First-principles data

hexagonal ZnWN$_{2}$ [P6$_{3}$/mmc]; r2SCAN; volume per atom 9.9 Å³/atom